Simulation summary

DFT-PBE gives Nd2Zn3Tl3 (Pmmm) a cell volume per atom of 25.0 Å³/atom.
MS2 predicts that NiAs-type TiAs (P63/mmc) (-0.8% biaxial strain in the (0001) plane) has a cell volume per atom of 17.2 Å³/atom.
DFT-PBEsol gives BaFe2TiO6 (barium iron titanium oxide) (R3, No. 146) a cell volume per atom of 11.5 Å³/atom.
MACE-MPA-0 (machine-learned potential) gives MnPd2As (Fm-3m) a cell volume per atom of 15.6 Å³/atom.